Formula & Symmetry & System & Theory & Remark & Result \\
\hline
gaseous Ru(EtCp)Me(CO)2 & - & name: dicarbonyl(ethylcyclopentadienyl)(methyl)ruthenium & G0W0@ωB97X-D3(BJ)//ωB97X-D3(BJ) & not checked against measurements & ionisation energy of occupied level 7, counted from the highest, degenerate levels grouped 12.6 eV; ionisation energy of occupied level 8, counted from the highest, degenerate levels grouped 12.7 eV; ionisation energy of occupied level 9, counted from the highest, degenerate levels grouped 13.1 eV; ionisation energy of occupied level 10, counted from the highest, degenerate levels grouped 13.5 eV; ionisation energy of occupied level 11, counted from the highest, degenerate levels grouped 13.6 eV; ionisation energy of occupied level 12, counted from the highest, degenerate levels grouped 14.1 eV \\
SiO2 on the polar planes of GaN & - & Ga atom (bonded to 2 N at 2.18 to 2.21 Å with an angle of 94°; 2.6 Å from the defect's centre; 0.2 Å into the GaN from the interface at the Ga face (0001) of GaN) at an N vacancy with added O (charge -1; 1.4 Å into the GaN from the interface at the Ga face (0001) of GaN) in a stack & HSE06 ΔSCF & atoms' shifts narrowly missed their lab check; one small model of the interface & Ga 2p core-level shift relative to the mean binding energy inside defect-free GaN -1.22 eV \\
the reaction CH3CH2I* → CH2CH2I* + H* on Rh(111) precovered with 6.0 Cl per nm² & - & 1.01 nm² cell & harmonic transition-state theory on r2SCAN+rVV10//rev-vdW-DF2 & the same calculation in rev-vdW-DF2 missed its lab check on clean surfaces' barriers; any barrier to entering the layer is left out; the slab's lower magnetic state isn't used & log10(reaction probability per collision from the gas) at 300 °C, site blocking by the layer ignored -3.2 \\
3C-SiC & F-43m & vacancy–aluminum defect pair (VC–AlSi), energetically preferred configuration in each charge state & DD-r2SCAN & not checked against measurements & ε(0/+) − E_v 2.18 eV; pressure dependence of the (+1/0) level above E_V, d(E_T − E_V)/dP -1 meV/GPa; shift per unit pressure of the (+1/0) trap depth measured from the conduction band edge, E_C − E_T -1 meV/GPa \\